Computed values

Q: What does vdW-DF2 give for Ba6Ni5O15 (space group R32)?
A: The total magnetic moment per atom is 0.08 μ_B/atom.

Q: What does r²SCAN give for RaSrCaFeS6 (space group F-43m)?
A: The total magnetic moment per atom is 0.36 μ_B/atom.

Q: What does PBEsol give for Pb2HgSe2Te (space group Cm)?
A: The E_f is -0.32 eV/atom.

Q: What does PBEsol give for Ba4Al6O12Se (space group I-43m)?
A: The Poisson's ratio ν_H in the Hill approximation is 0.306, the v_L (polycrystal) is 5.993 km/s, the aggregate shear-wave velocity V_S is 3.167 km/s and the elastic Debye temperature θ_D is 396.5 K.

Task: estimate the EAM (force field) result for Fe5Co4Pt (space group P4/mmm) (+1.2% uniaxial deformation along [001]) (remark: doubtful: it relaxed to a cell whose proportions differ from the given one's by over 8%).
Answer: E_strain 0.449 meV/atom and tension-positive uniaxial stress 1.036 GPa

Task: estimate the mBEEF result for SbAl4PAs4 (space group Imm2).
Answer: density of states within about 0.2 eV of the Fermi energy 0.184 states/eV per atom

Task: estimate the HSE06 result for IrSbP (space group P21/c) (+1.6% biaxial strain in the (001) plane, other dimensions held).
Answer: conduction-band effective mass 0.40 m_e

Q: What does rVV10 give for C8H10FNO (space group P-1)?
A: The calculated E_g^dir is 2.825 eV.

Task: estimate the r²SCAN result for yttrium heptatantalate (space group P-6c2) (under biaxial strain of +0.5% in the (0001) plane).
Answer: relative change in the (0001) interplanar spacing -0.267 %

Q: What does r²SCAN give for NaMnSb2 (space group P4/nmm)?
A: The density is 4.971 g/cc, the average nearest-neighbor distance is 2.948 Å, the unit cell dimension a is 4.238 Å and the Na-site bond length averaged over the 12 nearest neighbours is 3.549 Å.

Q: What does PBEsol give for TaW2Rh (space group Fm-3m) (remark: without LO-TO splitting)?
A: The highest-frequency Γ mode without LO–TO splitting is 190 1/cm.

Task: estimate the HSE06 result for TaCo2Al5 (space group I4/mmm) (pressure: 6 GPa).
Answer: bulk elastic modulus 186 GPa

Q: What does OFR2 give for W4Ru3Co (space group I4/mmm)?
A: The density of states within about 0.2 eV of the Fermi energy is 0.924 states/eV per atom.

Q: What does PET-OMat-S (machine-learned potential) give for Cd3S2Te (space group Cm) (under biaxial strain of +3% in the (001) plane)?
A: The E_strain is 13.05 meV/atom and the average in-plane stress (σ_xx + σ_yy)/2 (tensile > 0) is 2.307 GPa.

Q: What does MACE-MPA-0 (machine-learned potential) give for La2Ni4InSi3 (space group P-4m2)?
A: The bulk elastic modulus is 98 GPa.

Q: What does PET-MAD-S 1.6 (machine-learned potential) give for Sc2AuIn (space group P4/mmm)?
A: The lowest optical-branch frequency at the BZ center (negative for an imaginary mode) is 65.27 1/cm.